Simulation summary

1. protonolysis reaction SiH4(g) + HCl(g) → SiH3Cl(g) + H2(g): ωB97X-D3(BJ) reaction entropy ΔSr (298 K, 1 bar) -10.1 J/(mol K), vibrational zero-point term in ΔrH -4.5 kJ mol⁻¹
2. gas-phase protolysis Al(N(CH3)2)3 + CH3OH → Al(N(CH3)2)2(CH3O) + HN(CH3)2: ωB97X-D3(BJ) reaction entropy ΔSr (298 K, 1 bar) 28.6 J/(mol K), vibrational zero-point term in ΔrH 2.7 kJ mol⁻¹
3. gas-phase ligand exchange between RhH(CO)4 and AlCl3 to form RhCl(CO)4 and AlHCl2: ωB97X-D3(BJ) reaction entropy ΔSr (298 K, 1 bar) 11.2 J/(mol K), vibrational zero-point term in ΔrH -4.6 kJ mol⁻¹
4. gas-phase ligand exchange between BCl3 and AlI3 to form BCl2I and AlClI2: ωB97X-D3(BJ) reaction entropy ΔSr (298 K, 1 bar) 22.2 J/(mol K), vibrational zero-point term in ΔrH -0.8 kJ mol⁻¹
5. gas-phase oxidative addition Ru(C2H5)Cp(CO) + H2 → RuH2(C2H5)Cp(CO): ωB97X-D3(BJ) (remark: a species has a lower, rearranged form) reaction entropy ΔSr (298 K, 1 bar) -114.3 J/(mol K), vibrational zero-point term in ΔrH 22.2 kJ mol⁻¹
6. formation of MoF4 and CH3F from MoF5 and CH3 via gas-phase abstraction: ωB97X-D3(BJ) reaction entropy ΔSr (298 K, 1 bar) 7.9 J/(mol K), vibrational zero-point term in ΔrH 16.4 kJ mol⁻¹
7. gas-phase ligand exchange between ZrCl4 and Al(C2H5)3 to form Zr(C2H5)Cl3 and Al(C2H5)2Cl: ωB97X-D3(BJ) reaction entropy ΔSr (298 K, 1 bar) 27.9 J/(mol K), vibrational zero-point term in ΔrH -0.7 kJ mol⁻¹
8. formation of HfCl3 and SiH3Cl from HfCl4 and SiH3 via gas-phase abstraction: ωB97X-D3(BJ) reaction entropy ΔSr (298 K, 1 bar) 13.0 J/(mol K), vibrational zero-point term in ΔrH 9.0 kJ mol⁻¹
9. protonolysis reaction CuCl(g) + HCOOH(g) → Cu(HCOO)(g) + HCl(g): ωB97X-D3(BJ) reaction entropy ΔSr (298 K, 1 bar) -11.6 J/(mol K), vibrational zero-point term in ΔrH -12.9 kJ mol⁻¹
10. gas-phase reaction Si(CH3)3(N(CH3)2) + cyclo[NHSiH2NHSiH2] → Si(CH3)3(NHSiH2NHSiH2N(CH3)2), second reactant: a molecular model of a silazane ring of two Si; surface modeled: silicon nitride: ωB97X-D3(BJ) (remark: a structure keeps a stray imaginary mode) reaction entropy ΔSr (298 K, 1 bar) -167.9 J/(mol K), vibrational zero-point term in ΔrH 7.8 kJ mol⁻¹
11. the gas-phase reaction HCl + Si(NH2)3 → H + SiCl(NH2)3, second reactant: a molecular model of a K centre, which is a threefold Si with an unpaired electron; surface modeled: silicon nitride: ωB97X-D3(BJ) reaction entropy ΔSr (298 K, 1 bar) -50.3 J/(mol K), vibrational zero-point term in ΔrH -8.6 kJ mol⁻¹
12. gas-phase insertion Si(CH3)3(N(CH3)2) + SiF2 → CH3N(CH3)Si(CH3)2SiF2CH3: ωB97X-D3(BJ) reaction entropy ΔSr (298 K, 1 bar) -165.3 J/(mol K), vibrational zero-point term in ΔrH 7.0 kJ mol⁻¹
13. gas-phase reaction Hf(CH3CH(CH3)O)4 + SiH3OH → Hf(CH3CH(CH3)O)3(OSiH3) + CH3CH(CH3)OH, second reactant: a molecular model of a lone silanol, in its smallest model; surface modeled: silica: ωB97X-D3(BJ) reaction entropy ΔSr (298 K, 1 bar) 13.4 J/(mol K), vibrational zero-point term in ΔrH 3.0 kJ mol⁻¹
14. gas-phase reaction Si(CH3)3(NHSi(CH3)3) + SiH3NHSiH3 → Si(CH3)3(N(SiH3)2) + Si(CH3)3(NH2), second reactant: a molecular model of an imide bridge; surface modeled: silicon nitride: ωB97X-D3(BJ) reaction entropy ΔSr (298 K, 1 bar) -1.7 J/(mol K), vibrational zero-point term in ΔrH 1.6 kJ mol⁻¹
15. TiF4 + SiCl2 → Ti(SiCl2F)F3 (insertion, gas phase): ωB97X-D3(BJ) reaction entropy ΔSr (298 K, 1 bar) -143.5 J/(mol K), vibrational zero-point term in ΔrH 5.6 kJ mol⁻¹
16. the gas-phase insertion ZrCl4 + SiF2 → Zr(SiClF2)Cl3: ωB97X-D3(BJ) (remark: the bond is only partly broken in the product) reaction entropy ΔSr (298 K, 1 bar) -151.4 J/(mol K), vibrational zero-point term in ΔrH 6.3 kJ mol⁻¹
17. gas-phase ligand exchange between MoI4 and AlH3 to form MoHI3 and AlH2I: ωB97X-D3(BJ) reaction entropy ΔSr (298 K, 1 bar) 39.0 J/(mol K), vibrational zero-point term in ΔrH 3.4 kJ mol⁻¹
18. the gas-phase ligand exchange SnCl4 + SiH2I2 → SnCl3I + SiH2ClI: ωB97X-D3(BJ) reaction entropy ΔSr (298 K, 1 bar) 15.5 J/(mol K), vibrational zero-point term in ΔrH 0.6 kJ mol⁻¹
19. gas-phase ligand exchange between BCl3 and AlH(CH3)2 to form BHCl2 and Al(CH3)2Cl: ωB97X-D3(BJ) reaction entropy ΔSr (298 K, 1 bar) 10.4 J/(mol K), vibrational zero-point term in ΔrH 7.1 kJ mol⁻¹
20. gas-phase ligand exchange between TiBr4 and Al(CH3)2Cl to form TiBr3Cl and Al(CH3)2Br: ωB97X-D3(BJ) reaction entropy ΔSr (298 K, 1 bar) 13.8 J/(mol K), vibrational zero-point term in ΔrH 0.3 kJ mol⁻¹
21. gas-phase reaction MoH2Cp2 + SiH3OSiOSiH3 → MoH(SiH(OSiH3)2)Cp2, second reactant: a molecular model of a twofold Si, which is a silylene; surface modeled: silica: ωB97X-D3(BJ) reaction entropy ΔSr (298 K, 1 bar) -197.4 J/(mol K), vibrational zero-point term in ΔrH 10.5 kJ mol⁻¹
22. the gas-phase ligand exchange Pt(CH3)2(cod) + BH3 → PtH(CH3)(cod) + BH2CH3, cod: 1,5-cyclooctadiene: ωB97X-D3(BJ) reaction entropy ΔSr (298 K, 1 bar) 34.0 J/(mol K), vibrational zero-point term in ΔrH 2.2 kJ mol⁻¹
23. gas-phase ligand exchange between SiF4 and AlH(CH3)2 to form SiHF3 and Al(CH3)2F: ωB97X-D3(BJ) reaction entropy ΔSr (298 K, 1 bar) 17.6 J/(mol K), vibrational zero-point term in ΔrH 4.4 kJ mol⁻¹
24. bimolecular oxidative-addition reaction between PtCl2(CO)2(g) and NH3(g) producing PtH(NH2)Cl2(CO)2(g): ωB97X-D3(BJ) reaction entropy ΔSr (298 K, 1 bar) -138.5 J/(mol K), vibrational zero-point term in ΔrH 1.8 kJ mol⁻¹